r2SCAN (VASP, relaxed) predicts that wide sample 1 of the contact of amorphous Ti$_{0.50}$(Si,Ge)0.50 on Si$_{0.5}$Ge$_{0.5}$ with Ge replaced by P at plane 2, site 3 (2 Ge and 2 Si neighbours) has a ΔE$_{seg}$ (bulk reference) of -1.05 eV, a ΔSBH for electrons of -0.154 eV and a volume increase due to the dopant of -2.20 Å3.